DFT results

H-terminated Si(100)-(2×1), one H per surface dimer atom, reaction Si-H* + MoCl5 → Si-MoCl4* + HCl at a full inhibitor layer of butylphosphonic acid (bound by BuPO3H2 + H* → PC4H10O3* + H2; 5.1 per nm²), 1.18 nm² cell | HSE06-D3(BJ)//r2SCAN+rVV10 (remark: not checked against measurements; a surface atom is drawn up, over an unknown barrier; from a constrained structure, not a true saddle; its electronic state is in doubt; other bonds change too) | ETS − E(separated reactants): 3.26 eV | activation energy from the adsorbed state: 3.83 eV | transition-state energy difference between the inhibited and uninhibited surfaces (inhibited − uninhibited, each at its best site): 3.58 eV
β-Si3N4(0001) with 6.0 OH/nm² and 6.0 NH/nm², reaction O-[C3H9Si]* + HfCl4 → O-HfCl3* + [C3H9Si]Cl at a full inhibitor layer of (dimethylamino)trimethylsilane (bound by SiMe3(NMe2) + H* → SiC3H9* + C2H7N; 2.0 per nm²), less one molecule per cell,, 1.50 nm² cell | optB88-vdW//r2SCAN+rVV10 (remark: not checked against measurements; the slab has a lower form) | ETS − E(separated reactants): 1.55 eV | activation energy from the adsorbed state: 3.45 eV | ΔE, separated reactants → adsorbed products: -0.22 eV | reaction energy including product desorption, relative to the separated reactants: 0.55 eV
methylated a-SiO2 representing SiOCH, with surface densities of 2.8 nm⁻² for Si-CH3 and 1.4 nm⁻² for OH, reaction [C4H9O3P]H* + Ru(EtCp)2 → [C4H9O3P]Ru(EtCp)* + EtCpH (Ru(EtCp)2 = bis(ethylcyclopentadienyl)ruthenium) at a full inhibitor layer of butylphosphonic acid (bound by BuPO3H2 + OH* → PC4H10O3* + H2O; 0.7 per nm²), 1.45 nm² cell | r2SCAN+rVV10 (remark: not checked against measurements; one patch of a glass that a learned potential made; the slab may have a lower form) | ETS − E(separated reactants): 1.18 eV | activation energy from the adsorbed state: 2.08 eV | ΔE, separated reactants → adsorbed products: 0.16 eV | reaction energy including product desorption, relative to the separated reactants: 1.54 eV
bare Cu(111), reaction [C6H6N]* + SiH2I2 → I* + [C6H6N]SiH2I at a full inhibitor layer of aniline (bound by aniline → C6H6N* + ½ H2; 5.4 per nm²), less one molecule per cell,, 1.48 nm² cell | optB88-vdW//r2SCAN+rVV10 (remark: not checked against measurements; the top may be a constrained point on the way into the layer) | ETS − E(separated reactants): 0.67 eV
bare Mo(110) surface, reaction MoO2Cl2 → MoO2Cl* + Cl* at a full inhibitor layer of hexamethyldisilazane (bound by SiMe3(NHSiMe3) → SiC3H10N* + SiC3H9*; 1.3 per nm²), 1.54 nm² cell | optB88-vdW//r2SCAN+rVV10 (remark: not checked against measurements; an unconfirmed saddle; the inhibitors move aside, over an unknown barrier) | ETS − E(separated reactants): -3.42 eV
amorphous Al2O3 with 7.2 OH per nm², reaction O-H* + Mo(MeCp)(CO)2(NO) → O-Mo(CO)2(NO)* + MeCpH (Mo(MeCp)(CO)2(NO) = dicarbonyl(methylcyclopentadienyl)(nitrosyl)molybdenum) at a full inhibitor layer of aniline (bound by aniline + OH* → C6H6N* + H2O; 4.5 per nm²), 1.11 nm² cell | rev-vdW-DF2//r2SCAN+rVV10 (remark: not checked against measurements; from a constrained structure, not a true saddle; one patch of a glass that a learned potential made; the slab has a lower form) | ETS − E(separated reactants): 7.23 eV | activation energy from the adsorbed state: 7.75 eV | transition-state energy difference between the inhibited and uninhibited surfaces (inhibited − uninhibited, each at its best site): 6.92 eV
bare W(110) surface, reaction SiH3(NiPr2) → SiH3* + NiPr2* (SiH3(NiPr2) = (diisopropylamino)silane) at a full inhibitor layer of butanethiol (bound by BuSH → C4H9* + S* + ½ H2; 2.7 per nm²), 1.48 nm² cell | r2SCAN+rVV10 (remark: not checked against measurements; an unconfirmed saddle; the inhibitors move aside, over an unknown barrier) | ETS − E(separated reactants): 0.36 eV | activation energy from the adsorbed state: 1.77 eV | transition-state energy difference between the inhibited and uninhibited surfaces (inhibited − uninhibited, each at its best site): 3.50 eV
amorphous silicon oxycarbide with 9% C and no H (modelled as Si42C10O64), reaction Si-O + HCl → Si-Cl + H-O of one molecule with one Si-O bond, at one 1.7 Å bond picked for a low transition state, with the attacked Si bonded to 3 O and 1 C, and the leaving O to 2 Si at an angle of 125° to the bond | PBE0-D3(BJ) on r2SCAN+rVV10 geometries (remark: barely checked against measurements; the glass is a bond-switching model; probably about 0.2 eV too low, to judge by coupled cluster on molecules) | saddle-point energy (isolated molecule + pristine glass taken as zero): 0.31 eV | reaction barrier measured from the molecule's most stable state beside the bond: 0.79 eV
BPSG dielectric containing three boron and two phosphorus atoms per 14 silicon atoms (represented by Si28B6P4O75), reaction B-O + H2 → B-H + H-O of one molecule with one B-O bond, at one 1.35 Å bond picked as typical, with the attacked B bonded to 3 O, and the leaving O to 1 B and 1 Si at an angle of 142° to the bond | PBE0-D3(BJ) on r2SCAN+rVV10 geometries (remark: barely checked against measurements; the glass is a bond-switching model; probably about 0.2 eV too low, to judge by coupled cluster on molecules) | saddle-point energy (isolated molecule + pristine glass taken as zero): 2.02 eV | reaction barrier measured from the molecule's most stable state beside the bond: 2.14 eV
bare Ru(0001) surface, reaction [C2H5O]* + Hf(NEtMe)4 → NEtMe* + [C2H5O]Hf(NEtMe)3 (Hf(NEtMe)4 = tetrakis(ethylmethylamido)hafnium) at a full inhibitor layer of ethanol (bound by EtOH → C2H5O* + ½ H2; 5.7 per nm²), less one molecule per cell,, 1.57 nm² cell | rev-vdW-DF2//r2SCAN+rVV10 (remark: not checked against measurements; an unconfirmed saddle; the top may be a constrained point on the way into the layer) | ETS − E(separated reactants): 1.18 eV | activation energy from the adsorbed state: 1.83 eV
a-MoO3 surface (4.1 OH nm⁻²) representing the native oxide of molybdenum, reaction [C6H6N]* + MoCl5 → Cl* + [C6H6N]MoCl4 at a full inhibitor layer of aniline (bound by aniline + OH* → C6H6N* + H2O; 2.7 per nm²), 1.46 nm² cell | r2SCAN+rVV10 (remark: not checked against measurements; from a constrained structure, not a true saddle; one patch of a glass that a learned potential made) | ETS − E(separated reactants): 0.26 eV | activation energy from the adsorbed state: 1.43 eV
a-Ta2O5 with a surface OH coverage of 4.7 per nm², reaction [C2H5O]* + HfCl4 → Cl* + [C2H5O]HfCl3 at a full inhibitor layer of ethanol (bound by EtOH + OH* → C2H5O* + H2O; 4.7 per nm²), 1.27 nm² cell | HSE06-D3(BJ)//r2SCAN+rVV10 (remark: not checked against measurements; from a constrained structure, not a true saddle; one patch of a glass that a learned potential made; the products lie above the transition state; the slab has a lower form; the top may be a constrained point on the way into the layer) | ETS − E(separated reactants): -0.44 eV